Computed values

We ran HSE on a tellurium monovacancy in Ga2InTe3 (C2/m) (site 4i at 0.47 0 0.68) (remark: further charges may be stable) and found that its charge-state transition level (0/2+) referenced to the VBM is 0.14 eV, its charge-state transition level (0/2+) under the CBM is 1.48 eV, its charge-state transition level (1−/0) referenced to the VBM is 1.23 eV, its charge-state transition level (1−/0) under the CBM is 0.39 eV, its charge-state transition level (2−/1−) referenced to the VBM is 1.31 eV and its charge-state transition level (2−/1−) under the CBM is 0.30 eV.
When a cerium substitutional on zinc in IGZO (R3m) is calculated with HSE (remark: further charges may be stable), the charge-state transition level (1+/2+) referenced to the VBM is 2.12 eV and the charge-state transition level (1+/2+) under the CBM is 0.91 eV.